First-principles data

crystal, space group, system, method, remark, result
m-hafnia, -, complex of a substitutional barium impurity at the hafnium site and a substitutional niobium impurity at the hafnium site, HSE06, the host may rearrange around Ba_Hf–Nb_Hf(+2); a lower state of Ba_Hf–Nb_Hf(+2) may be missing; the host may rearrange around Ba_Hf(+1); a lower state of Ba_Hf(+1) may be missing, pair binding energy for Fermi level at the host's own trapped hole's level (energy cost of separating the pair) 0.19 eV
gallium nitride, -, complex of a nitrogen monovacancy and hydrogen at an interstitial site, HSE06, -, pair binding energy for (V_N–H_i)⁰ formed from V_N⁺ + H_i⁻ (energy cost of separating the pair) 1.89 eV
aluminum nitride, -, complex of a substitutional yttrium impurity at the aluminum site and an aluminum monovacancy, HSE06, Y_Al–v_Al can rearrange into a lower defect; v_Al can rearrange into a lower defect, pair binding energy for (Y_Al–V_Al)⁰ formed from Y_Al⁰ + V_Al⁰ (energy cost of separating the pair) 0.19 eV; pair binding energy for (Y_Al–V_Al)⁻ formed from Y_Al⁰ + V_Al⁻ (energy cost of separating the pair) 0.54 eV; pair binding energy for (Y_Al–V_Al)²⁻ formed from Y_Al⁰ + V_Al²⁻ (energy cost of separating the pair) 0.65 eV; pair binding energy for (Y_Al–V_Al)³⁻ formed from Y_Al⁰ + V_Al³⁻ (energy cost of separating the pair) 0.66 eV
silicon, -, complex of the vacancy and oxygen at an interstitial site, HSE06, -, pair binding energy for (V_Si–O_i)⁺ formed from V_Si⁺ + O_i⁰ (energy cost of separating the pair) 1.84 eV; pair binding energy for (V_Si–O_i)⁰ formed from V_Si⁰ + O_i⁰ (energy cost of separating the pair) 1.91 eV; pair binding energy for (V_Si–O_i)⁻ formed from V_Si⁻ + O_i⁰ (energy cost of separating the pair) 1.75 eV
zinc-blende AlAs, F-43m, Be on Al's site next to a vacancy of As, HSE06, the host may rearrange around Be_Al–v_As(-2), pair binding energy for (Be_Al–V_As)²⁻ formed from Be_Al⁻ + V_As⁻ (energy cost of separating the pair) -0.20 eV
calcium fluoride, Fm-3m, complex of a substitutional yttrium impurity at the calcium site and a fluorine monovacancy, HSE06, the host may rearrange around Y_Ca(-1), pair binding energy for Fermi level at the conduction band minimum (energy cost of separating the pair) -0.04 eV
rutile SnO2, P42/mnm, Sb on Sn's site next to a vacancy of O, r²SCAN, -, pair binding energy for (Sb_Sn–V_O)³⁺ formed from Sb_Sn⁺ + V_O²⁺ (energy cost of separating the pair) -1.00 eV; pair binding energy for (Sb_Sn–V_O)⁺ formed from Sb_Sn⁺ + V_O⁰ (energy cost of separating the pair) 0.55 eV
zircon-type hafnium silicate, -, complex of a silicon monovacancy and hydrogen at an interstitial site, PBE0, v_Si(-4) may not be converged; v_Si can rearrange into a lower defect, pair binding energy for (V_Si–H_i)³⁻ formed from V_Si⁴⁻ + H_i⁺ (energy cost of separating the pair) 3.85 eV
alpha-quartz silica, P3221, complex of a substitutional sulfur impurity at the oxygen site and copper at an interstitial site, HSE06, the host may rearrange around S_O–Cu_i(-1); the host may rearrange around Cu_i(-1), pair binding energy for (S_O–Cu_i)⁻ formed from S_O⁰ + Cu_i⁻ (energy cost of separating the pair) 0.62 eV
bixbyite indium(III) oxide, Ia-3, complex of a substitutional silicon impurity at the indium site and a substitutional zinc impurity at the indium site, HSE06, -, pair binding energy for (Si_In–Zn_In)⁺ formed from Si_In⁺ + Zn_In⁰ (energy cost of separating the pair) 0.74 eV; pair binding energy for (Si_In–Zn_In)⁰ formed from Si_In⁺ + Zn_In⁻ (energy cost of separating the pair) 0.60 eV
rhombohedral LaAlO3, R-3c, Mg on Al's site next to a vacancy of Al, HSE06, the host may rearrange around Mg_Al–v_Al(+2); the host may rearrange around v_Al(+2); a lower state of v_Al(+2) may be missing, pair binding energy for (Mg_Al–V_Al)²⁺ formed from Mg_Al⁰ + V_Al²⁺ (energy cost of separating the pair) 0.92 eV
rutile TiO2, P42/mnm, Al on Ti's site next to Ga on Ti's site, HSE06, sensitive to the host's soft mode; the host may rearrange around Al_Ti–Ga_Ti(+1), pair binding energy for (Al_Ti–Ga_Ti)⁺ formed from Al_Ti⁺ + Ga_Ti⁰ (energy cost of separating the pair) 0.62 eV
IGZO, P2/m, "complex of a substitutional aluminum impurity at the gallium site and a zinc monovacancy, ordered alloy", PBE0, Al_Ga–v_Zn can rearrange into a lower defect, pair binding energy for (Al_Ga–V_Zn)²⁻ formed from Al_Ga⁰ + V_Zn²⁻ (energy cost of separating the pair) 0.06 eV
4H-silicon carbide, P63mc, complex of a substitutional germanium impurity at the silicon site and interstitial carbon, r²SCAN, -, pair binding energy for (Ge_Si–C_i)²⁺ formed from Ge_Si⁰ + C_i²⁺ (energy cost of separating the pair) -0.11 eV; pair binding energy for (Ge_Si–C_i)⁺ formed from Ge_Si⁰ + C_i⁺ (energy cost of separating the pair) -0.18 eV; pair binding energy for (Ge_Si–C_i)⁰ formed from Ge_Si⁰ + C_i⁰ (energy cost of separating the pair) -0.28 eV; pair binding energy for (Ge_Si–C_i)⁻ formed from Ge_Si⁰ + C_i⁻ (energy cost of separating the pair) -0.17 eV; pair binding energy for (Ge_Si–C_i)²⁻ formed from Ge_Si⁰ + C_i²⁻ (energy cost of separating the pair) -0.19 eV
corundum (aluminum oxide), -, complex of a substitutional silicon impurity at the aluminum site and a substitutional titanium impurity at the aluminum site, r²SCAN, -, pair binding energy for (Si_Al–Ti_Al)²⁺ formed from Si_Al⁺ + Ti_Al⁺ (energy cost of separating the pair) -0.35 eV; pair binding energy for (Si_Al–Ti_Al)⁺ formed from Si_Al⁺ + Ti_Al⁰ (energy cost of separating the pair) 0.13 eV; pair binding energy for (Si_Al–Ti_Al)⁰ formed from Si_Al⁺ + Ti_Al⁻ (energy cost of separating the pair) 0.57 eV; pair binding energy for (Si_Al–Ti_Al)⁻ formed from Si_Al⁰ + Ti_Al⁻ (energy cost of separating the pair) 1.11 eV; pair binding energy for (Si_Al–Ti_Al)²⁻ formed from Si_Al⁻ + Ti_Al⁻ (energy cost of separating the pair) 0.31 eV
diamond (carbon), -, complex of substitutional oxygen and substitutional sulfur, HSE06, O_C–S_C(0) has rearranged away from the named sites, pair binding energy for (O_C–S_C)⁰ formed from O_C⁰ + S_C⁰ (energy cost of separating the pair) 5.90 eV